DFT results

[HSE06] Cd4MnSe4Te (space group I-4), Te-site I, 1 in 4 (remark: doubtful: the k-mesh, or the interpolation on it, may be too coarse): net spin magnetic moment per cell = 21 Bohr magnetons
[PET-OMAD-S (machine-learned potential)] Ba3As2Sb (space group P-62m): atomic volume = 37.1 A^3/atom
[PBEsol] Ti3AlC (space group R-3m), Al-site Pd, 1 in 7: near-Fermi-level density of states (DOS, window half-width ≈ 0.4 eV) = 0.651 states/eV per atom
[r2SCAN] Mg3PdGa2Al3 (space group P31m): near-Fermi-level density of states (DOS, window half-width ≈ 0.4 eV) = 0.337 states/eV per atom
[LDA] TlPdF3 (space group Pm-3m), neutral native F interstitial, 40-atom cell: near-Fermi-level density of states (DOS, window half-width ≈ 0.4 eV) = 0.304 states/eV per atom
[r2SCAN] Hf2GeSb (space group R3m), neutral Ge monovacancy, 28-atom cell: mean radial displacement of the defect's first coordination shell (positive outward) = -0.040 Å, largest displacement magnitude among host-lattice atoms = 0.055 Å
[r2SCAN] BaGdO2 (space group R-3m), (11-20) face, 3.5 Å film: near-Fermi-level density of states (DOS, window half-width ≈ 0.2 eV) = 0.254 states/eV per atom, spin polarization near EF = 62.14 %, largest local magnetic moment (spin contribution) = 6.849 Bohr magnetons
[r2SCAN+rVV10] VOBr2 (space group Immm), sheet, 3 layers: electron affinity (EA) = 6.43 eV
[SOGGA] Sr4PSe2 (space group P21/m), P-site C, 1 in 4: near-Fermi-level density of states (DOS, window half-width ≈ 0.4 eV) = 0.403 states/eV per atom
[r2SCAN] TaW6 (space group I4/mmm): near-Fermi-level density of states (DOS, window half-width ≈ 0.2 eV) = 0.323 states/eV per atom
[DD-RSH-CAM] tetragonal platinum(II) sulfide, S-site Sn, 1 in 16 (remark: doubtful: a hybrid seldom loses a moment, so this one has probably kept a false state from its start): computed largest energy gap near the Fermi level = 0.729 eV, computed highest occupied to lowest unoccupied eigenvalue gap = 0.000 eV, net spin magnetic moment per cell = 0.000 Bohr magnetons, largest local magnetic moment (spin contribution) = 0.000 Bohr magnetons; vs measured: undoped PtS (P42/mmc): band gap 0.64 eV (thermal gap)
[HSE06] VOF (space group P41212), (100) surface, 9.2 Å film: electron affinity (EA) = 4.36 eV